1. Li2RaGeTeSe3 (Cm): PET-MAD-S 1.6 (machine-learned potential) transverse acoustic velocity v_T in polycrystalline form 1.594 km/s, Debye temperature Θ_D from the average sound velocity 172.9 K
2. Sr4SbAsBr2 (I-4m2): vdW-DF2 transverse acoustic velocity v_T in polycrystalline form 2.075 km/s, Debye temperature Θ_D from the average sound velocity 206.8 K
3. Lu4Al3GaC4 (Cm): DFT (r2SCAN) transverse acoustic velocity v_T in polycrystalline form 3.372 km/s, Debye temperature Θ_D from the average sound velocity 446.2 K
4. Ag2Si4Bi5As (P1): PET-OMAD-S (machine-learned potential) transverse acoustic velocity v_T in polycrystalline form 1.076 km/s, Debye temperature Θ_D from the average sound velocity 118.2 K
5. Ba3Cu6SiGe2 (C2/m): SevenNet-l3i5 (machine-learned potential) transverse acoustic velocity v_T in polycrystalline form 1.859 km/s, Debye temperature Θ_D from the average sound velocity 220.9 K
6. Cd2Zn2Hg2S5Te (P1): Stillinger-Weber (force field) transverse acoustic velocity v_T in polycrystalline form 2.278 km/s, Debye temperature Θ_D from the average sound velocity 260.7 K
7. Mg4CdHg5Te10 (C2): PET-MAD-S 1.6 (machine-learned potential) transverse acoustic velocity v_T in polycrystalline form 1.340 km/s, Debye temperature Θ_D from the average sound velocity 137.9 K
8. W6Nb5MoPt4 (I-42m): PET-OMAD-S (machine-learned potential) (remark: doubtful: it relaxed to a cell whose proportions differ from the given one's by over 8%) transverse acoustic velocity v_T in polycrystalline form 2.166 km/s, Debye temperature Θ_D from the average sound velocity 288.4 K
9. CdHgZn2Te4 (I-4): DFT (r2SCAN) transverse acoustic velocity v_T in polycrystalline form 1.751 km/s, Debye temperature Θ_D from the average sound velocity 184.6 K
10. Ag2Al2Se3S (C2): DFT-PBEsol transverse acoustic velocity v_T in polycrystalline form 1.878 km/s, Debye temperature Θ_D from the average sound velocity 220.3 K, directionally averaged hole effective mass (harmonic mean) 0.419 m_e
11. Cu3TaNbO8 (P1): DFT (r2SCAN) (remark: not the ground state) transverse acoustic velocity v_T in polycrystalline form 2.899 km/s, Debye temperature Θ_D from the average sound velocity 427.0 K
12. Ru2Co11NiZn2 (I4/mmm): MACE-MPA-0 (machine-learned potential) transverse acoustic velocity v_T in polycrystalline form 3.065 km/s, Debye temperature Θ_D from the average sound velocity 448.4 K